Calculated properties

gas-phase reaction BiCl3 + HF → BiFCl2 + HCl; PBE0-D3(BJ) (remark: not checked against measurements); heat of reaction at 298 K (ΔH, negative if exothermic) 36.2 kJ mol⁻¹; entropy of reaction, ΔS_rxn (T = 298 K, P = 1 bar) 12 J/(mol K)
bare W(110) versus amorphous Si3N4 with 4.3 NH2 and 4.3 NH per nm², initial uptake of MoCl5 after the inhibitor 1,3-diisopropylimidazol-2-ylidene (100 Pa; a layer with a one-molecule gap in each cell wherever it stays), precursor pressure of 10 Pa; transition-state theory on rev-vdW-DF2//r²SCAN+rVV10 (no better than guessing on published processes) (remark: this method missed its lab check on sticking probabilities; first steps on ideal surfaces, not a film's selectivity; one patch of a glass that a learned potential made; the limits are for a further step that takes 1 s or no time; the slab has a lower form; this approach missed its lab check on selectivity; uptake on Si3N4 may be too high; uptake on W(110) is rough); lower bound on the orders of magnitude by which uptake is faster on W(110) than on Si3N4 at 550 °C 0.4; upper estimate of log10 of the uptake rate on W(110) relative to Si3N4 at 550 °C 1.4
SiMe3(OEt) adsorbed on bare Mo(110), associative (non-dissociative) adsorption at 0.89 nm⁻²; r²SCAN+rVV10; shortest O_ads–Mo_surf bond distance 2.36 angstrom; largest-magnitude change in Si-O bond length on adsorption (signed) 0.052 angstrom; largest-magnitude change in C-O bond length on adsorption (signed) 0.031 angstrom; largest-magnitude change in C-H bond length on adsorption (signed) 0.021 angstrom
gas-phase reaction [GaH2(NEtMe)]2 → 2 GaH2(NEtMe); r²SCAN-D4//PBE0-D3(BJ) (remark: not checked against measurements); Δ_dissH(298 K) 187.7 kJ mol⁻¹
wurtzite AlN, P substitutional on N, q = +1, S = 1/2, no electron-phonon scattering, defect density 1e20 cm⁻³, orientational average; HSE06 (partly with r²SCAN force constants) + T-matrix and Boltzmann transport (remark: the same calculation in r2SCAN missed its lab check on dopants that give free carriers; the defect's scattering is probably a little low; leaves out scattering by the defect's spin or reorientation); phonon thermal conductivity at 300 K with mean free paths limited to 20 nm by boundary scattering 25.7 W/m·K; phonon thermal conductivity at 300 K with mean free paths limited to 100 nm by boundary scattering 48.4 W/m·K; phonon thermal conductivity at 300 K with mean free paths limited to 1000 nm by boundary scattering 76.1 W/m·K
gas-phase dissociative ionization e⁻ + AlMe3(AsH3) → AlMe3 + AsH3⁺ + 2 e⁻; PBE0-D3(BJ)//ωB97X-D3(BJ) (remark: not checked against measurements); thermochemical threshold at 0 K 10.08 eV
BCl3 on m-HfO2(-111) bearing 2.3 singly coordinated OH, 2.3 bridging OH and 2.3 molecular H2O per nm², associative (non-dissociative) adsorption at 0.76 nm⁻²; r²SCAN+rVV10 in VASP (remark: not checked against measurements; partly dissociated, with a bond stretched by over 18%; a bond of the surface opens); adsorption energy (negative if bound) -2.07 eV
Si-terminated fluorite NiSi2(111) with a flat, clean surface, slab cut with (Ni) as the second layer, 0.78 Å beneath the top one, surface area per cell 151 Å²; PBEsol + Boltzmann transport (remark: the same calculation in r2SCAN missed its lab check on pure metals); diffuse scattering fraction 1 - p (0 for specular scattering) 0.498; Δρ·d per surface, thick-film limit 14.10 μΩ cm nm; 1 - p, unrelaxed (0 for a specular surface) 0.501; dρ/d(1/t) per surface in the thick-film limit for specularity parameter p = 0 28.32 μΩ cm nm
reaction Ti(CH3CH(CH3)O)4* + H* → Ti(CH3CH(CH3)O)3* + CH3CH(CH3)OH* on Al-terminated γ-TiAl(110); rev-vdW-DF2 (remark: this method puts whole depositions too far uphill); energy change of the surface reaction, each species adsorbed on its own 1.42 eV
monoclinic-phase HfO2(010) capacitor with W(110) electrodes and 5.6 excess O atoms per nm², O atom (bonded to 3 W at 2.21 to 2.40 Å and 2 Hf at 2.29 to 2.36 Å; 1.5 Å into the monoclinic HfO2(010) from the electrode's outer plane) in a stack; r2SCAN (remark: one small model of the interface); ground-state Bader charge of O -1.33 e; screening charge (electrons gained) on the core-hole atom in bands within roughly 1 eV of EF 0.00
La–Y co-doped polar o-phase ZrO2 (Pca2_1) with La on 3.12% and Y on 3.12% of cation sites, compensated by vacancies on 1.56% of O sites, unstressed, one Zr30LaYO63 special quasi-random structure, single-domain, long axis labelled 1, positive 3 along the polarization relative to the fluorite parent phase; PBEsol (remark: not checked against measurements); d33 -2.9 pm/V; d31 -1.5 pm/V; d32 -3.8 pm/V; d15 -2.9 pm/V; d24 9.3 pm/V; d33,f (clamped film, along c) -4.66 pm/V
the gas-phase reaction AlH2(OiPr) → AlH2 + OiPr; a collision-limit estimate on PBE0-D3(BJ) (remark: not checked against measurements); upper-limit estimate of log10(k∞ / s⁻¹) at T = 200 °C -32.4; upper-limit estimate of log10(k∞ / s⁻¹) at T = 300 °C -23.5; upper-limit estimate of log10(k∞ / s⁻¹) at T = 400 °C -17.2